[DFT (r2SCAN)] orthorhombic TlAuLa2 in Amm2, #38: magnetic moment = 0.00 μ_B/atom
[r²SCAN+rVV10] trigonal NbTa2S6 in P-31m, #162: magnetic moment = 0.00 μ_B/atom
[DFT (r2SCAN)] monoclinic potassium azide in C2/m, #12: magnetic moment = 0.00 μ_B/atom
[DFT (PBE)] CsBC2O6 in Cc: magnetic moment = 0.00 μ_B/atom